Computed values

compound  space group  functional  hole mass along the a-axis [m_0]  hole effective mass along b [m_0]
CsTlZnF₄  P2₁/m, no. 11  DFT (r2SCAN)  2.3  6.1